Task: estimate the HSEsol result for pyrochlore Lu2Ti2O7 (under an applied pressure of 3 GPa).
Answer: calculated energy gap 4.27 eV

Q: What does LAK give for trigonal Si3GeSn2 (P3m1, No. 156)?
A: The volume per atom is 26.3 Å³ per atom.

Q: What does OFR2 give for rhombohedral KNa2P (potassium sodium phosphide) (R3m, No. 160)?
A: The ΔHf is -0.32 eV per atom.

Q: What does DFT (PBEsol) give for cubic MgHf3C4 (magnesium hafnium carbide) (Pm-3m, No. 221)?
A: The DOS within ~0.2 eV of EF is 0.594 states/eV per atom, the arithmetic mean of the Voigt and Reuss shear moduli is 116.6 GPa, the Hill Young's modulus EH is 294.6 GPa, the elastic constant C11 is 423.4 GPa, the elastic constant C12 is 99.80 GPa and the elastic constant C44 is 93.39 GPa.

Task: estimate the rVV10 result for rhombohedral CaMgAsI (R-3m, No. 166).
Answer: ΔHf -1.33 eV per atom

Q: What does r2SCAN meta-GGA give for tetragonal BaPb2SrO4 (barium lead strontium oxide) (P4/mmm, No. 123)?
A: The hole effective mass (harmonic mean over directions) is 0.175 m_0.

Task: estimate the PET-OMat-S (machine-learned potential) result for tetragonal Ag2CdGeS4 (I-4, No. 82).
Answer: volume per atom 23.7 Å³ per atom

Q: What does HSE12s give for cubic Pd-Co-In compound PdCoIn2 (Fm-3m, No. 225) (remark: without LO-TO splitting)?
A: The highest Γ-point phonon frequency is 157 cm-1.

Task: estimate the PET-OMat-S (machine-learned potential) result for tetragonal Ti2PdPtGe2 (titanium palladium platinum germanide) (P-4m2, No. 115).
Answer: ΔH_mix relative to TiPtGe (F-43m) and TiPdGe (F-43m) 1.032 meV/atom

Q: What does r2SCAN+rVV10 give for orthorhombic Mn2IrB2 (manganese iridium boride) (Cmmm, No. 65)?
A: The volume per atom is 10.0 Å³ per atom.

Q: What does DFT (PBEsol) give for tetragonal In-Y-Ga compound InY4Ga3 (P4/mmm, No. 123)?
A: The ΔHf is -0.60 eV per atom.

Task: estimate the HSE06 hybrid DFT result for rhombohedral Li2MgZnH6 (lithium magnesium zinc hydride) (R3, No. 146).
Answer: transverse sound velocity vt of the polycrystalline aggregate 3.876 km/s and Debye temperature from elastic wave velocities 616.9 K

Task: estimate the MACE-MPA-0 (machine-learned potential) result for orthorhombic Y-Mn-Ga compound Y2Mn2Ga (Cmmm, No. 65).
Answer: arithmetic mean of the Voigt and Reuss shear moduli 16.45 GPa, Hill Young's modulus EH 45.28 GPa, Poisson's ratio (Voigt–Reuss–Hill average) 0.376, polycrystalline P-wave velocity 3.766 km/s, transverse sound velocity vt of the polycrystalline aggregate 1.678 km/s and Debye temperature from elastic wave velocities 206.6 K

Task: estimate the r2SCAN meta-GGA result for tetragonal Ca-Sc-Au compound CaSc2Au3 (P4/mmm, No. 123).
Answer: volume per atom 20.7 Å³ per atom

Task: estimate the HSE06 hybrid DFT result for monoclinic Pb2Br2ICl (Pm, No. 6).
Answer: calculated energy gap 3.22 eV

Task: estimate the r2SCAN meta-GGA result for BeZn4SeTe4 (Imm2) (+0.75% biaxial strain in the (001) plane).
Answer: maximum distance from Te to its first-shell neighbors 2.655 Å and strain along the (001) plane normal -0.797 %

Task: estimate the HSE06 hybrid DFT result for cubic AgSnSb (silver tin antimonide) (F-43m, No. 216) ([001] axis strained uniaxially by +2.25%).
Answer: calculated energy gap 0.00 eV

Task: estimate the r2SCAN meta-GGA result for tetragonal NbVBr6 (niobium vanadium bromide) (I4/mmm, No. 139).
Answer: ΔHf -1.05 eV per atom

Task: estimate the r2SCAN meta-GGA result for cubic Hg4SSe3 (P-43m, No. 215).
Answer: volume per atom 28.8 Å³ per atom

Q: What does DFT (PBEsol) give for hexagonal Sc-Ir-Sn compound Sc3Ir2Sn3 (P-62m, No. 189)?
A: The DOS within ~0.2 eV of EF is 0.352 states/eV per atom, the arithmetic mean of the Voigt and Reuss shear moduli is 63.61 GPa, the Hill Young's modulus EH is 161.3 GPa, the elastic constant C11 is 205.2 GPa, the elastic constant C12 is 91.55 GPa and the elastic constant C13 is 69.48 GPa.

Task: estimate the r2SCAN meta-GGA result for tetragonal Mo-Nb-Ir compound Mo2NbIr (P42/mmc, No. 131).
Answer: DOS within ~0.2 eV of EF 1.155 states/eV per atom

Q: What does HSE06+D3 give for rhombohedral HfSn2S6 (hafnium tin sulfide) (R-3, No. 148)?
A: The calculated minimum direct energy gap is 1.994 eV.

Task: estimate the r2SCAN meta-GGA result for orthorhombic HfZrCN (Pmm2, No. 25).
Answer: volume per atom 12.3 Å³ per atom

Task: estimate the DSH+SOC result for monoclinic PbCdSn2Se4 (lead cadmium tin selenide) (C2/m, No. 12) ((010) in-plane biaxial strain of +1.5%).
Answer: calculated minimum direct energy gap 0.721 eV

Task: estimate the OFR2 result for monoclinic Mg-Pd-Au-Al compound Mg2PdAuAl (C2/c, No. 15).
Answer: ΔHf -0.55 eV per atom

Task: estimate the r2SCAN meta-GGA result for tetragonal Re-Co-Zn compound Re2CoZn (P4mm, No. 99).
Answer: net magnetic moment μ 0.40 μ_B/atom

Task: estimate the DFT (PBEsol) result for tetragonal Mn-Au compound MnAu7 (I4/mmm, No. 139).
Answer: net magnetic moment μ 0.00 μ_B/atom

Task: estimate the DD-r2SCANH result for Li3MoO3F3 (R3).
Answer: calculated energy gap 7.57 eV

Task: estimate the DFT-LDA result for GeSiN2O (Cm) (+1.5% biaxial strain in the (001) plane).
Answer: calculated minimum direct energy gap 3.636 eV

Q: What does r2SCAN meta-GGA give for trigonal Cd3Zn3S4Te2 (P3m1, No. 156) (remark: without LO-TO splitting)?
A: The highest Γ-point phonon frequency is 327 cm-1.

Task: estimate the DFT-LDA result for tetragonal Y-Pd-Ag compound Y2PdAg (P4/mmm, No. 123) ((110) in-plane biaxial strain of +1%).
Answer: DOS within ~0.2 eV of EF 0.781 states/eV per atom, E_strain 1.685 meV/atom and mean in-plane normal stress in the tension-positive convention 1.292 GPa

Task: estimate the r2SCAN meta-GGA result for orthorhombic InGa5NPSb4 (Pmm2, No. 25).
Answer: DOS within ~0.4 eV of EF 0.054 states/eV per atom